Computed values

harmonic transition-state theory on optB88-vdW//rev-vdW-DF2 gives MoCl5* → MoCl4* + Cl* on Mo(110) already carrying 3.6 × 10¹⁴ C2H5/cm² (1.12 nm² cell) (remark: the same calculation in rev-vdW-DF2 missed its lab check on clean surfaces' barriers; only an estimate, as no saddle converged; may be too fast, as any rise to the separated fragments isn't counted; further bonds break past the saddle) a log10 of the reactive sticking probability at 300 °C, assuming no blocking by the layer of 0.0. harmonic transition-state theory on RPBE//rev-vdW-DF2 predicts that the reaction HCOOH* → HCOO* + H* on Ru(0001) precovered with 9.8 CO per nm² (1.02 nm² cell) (remark: any barrier to entering the layer is left out) has a log10 of the reactive sticking probability at 300 °C, assuming no blocking by the layer of -11.6.